Calculated properties

- InGaGe2Te6 (P312): HISS (remark: doubtful: it includes the strain energy of another functional's geometry) alloy formation enthalpy from the P-31m parent compounds InGeTe3 and GaGeTe3 1.937 meV per atom